Computed values

With PBEsol on HSE06 geometries, we obtain for a complex of germanium on a lattice site and hydrogen at an interstitial site in diamond cubic Si (No. 227) (charge 0, spin 1/2, about C3v symmetry, nucleus: Si with 4 Si at 2.36 Å, 4.46 Å from the atom with the most spin, mean of 3 alike) (remark: this charge is never the stable one; probably depends on the cell's size) a spin density integrated over the atom's Voronoi cell of 0.005 electrons.